Simulation summary

Crystal; Space group; Case; Functional; Result; measured
SSeZr; Imma; Cl_Se defect, 1 in every 8 substituted; r2SCAN meta-GGA; "unit-cell parameter a 7.419 angstrom; cell length b 7.658 angstrom; unit-cell edge length c 10.57 angstrom; average distance from the impurity site to the 3 nearest atoms 2.734 angstrom; relative change in volume per atom -0.823 %"; -
sphalerite zinc telluride; -; boron substitutional on zinc, substitution level 1/16; DFT (PBE); "unit-cell parameter a 6.143 angstrom; average distance from the impurity site to the 4 nearest atoms 2.405 angstrom; relative change in volume per atom -1.727 %"; -
ordered MgSe₀.₂₅Te₀.₇₅; P-4m2; -; DFT (PBEsol); "unit-cell parameter a 4.498 angstrom; unit-cell edge length c 12.44 angstrom"; -
ordered Hf₀.₇₅Zr₀.₂₅O₂; P-4m2; Ta_Hf defect (site 1 of 2), with 8.33% tantalum; r2SCAN meta-GGA; "unit-cell parameter a 3.573 angstrom; unit-cell edge length c 10.36 angstrom; average distance from the impurity site to the 4 nearest atoms 2.007 angstrom; relative change in volume per atom -0.066 %"; -
Mg₂O₃Zn; P-3m1; +3% biaxial epitaxial strain on (0001), i.e. {111} referred to the cubic parent cell; DFT (PBEsol); "unit-cell parameter a 3.086 angstrom; unit-cell edge length c 7.192 angstrom"; -
chalcopyrite AlCuS₂; I-42d; -; DFT (PBEsol); "unit-cell parameter a 5.258 angstrom; unit-cell edge length c 10.46 angstrom"; a = 5.333, c = 10.435 Å (chalcopyrite, single crystal, X-ray powder diffraction)
ordered Si₀.₅Sn₀.₅; Pmma; S_Sn defect, 1 in every 16 substituted; DFT (PBE); "unit-cell parameter a 4.042 angstrom; cell length b 4.233 angstrom; unit-cell edge length c 6.333 angstrom; average distance from the impurity site to the 4 nearest atoms 2.751 angstrom; relative change in volume per atom -2.234 %"; -
Al₂As₃Ga₄P₃; Cm; -; DFT (PBE); "unit-cell parameter a 14.75 angstrom; cell length b 3.968 angstrom; unit-cell edge length c 9.472 angstrom"; -
NbS₂Se₂W; P3m1; P_S defect (next to 3 Nb), 1 in every 8 substituted; PBE+D3(BJ); "unit-cell parameter a 3.291 angstrom; unit-cell edge length c 12.33 angstrom; average distance from the impurity site to the 3 nearest atoms 2.426 angstrom; relative change in volume per atom 0.075 %"; -
rhombohedral B₄C; -; -; DFT (PBEsol); "unit-cell parameter a 5.617 angstrom; unit-cell edge length c 12.06 angstrom"; a = 5.6, c = 12.07 Å
C₂NbSiTa₂; I4mm; Ti_Nb defect, 1 in every 5 substituted; DFT (PBE); "unit-cell parameter a 3.080 angstrom; unit-cell edge length c 17.78 angstrom; average distance from the impurity site to the 5 nearest atoms 2.152 angstrom; relative change in volume per atom -0.582 %"; -
Co₃Rh; P-6m2; Pd_Rh defect, with 25% palladium; DFT (PBEsol); "unit-cell parameter a 2.555 angstrom; unit-cell edge length c 8.086 angstrom; average distance from the impurity site to the 12 nearest atoms 2.573 angstrom; relative change in volume per atom 0.379 %"; -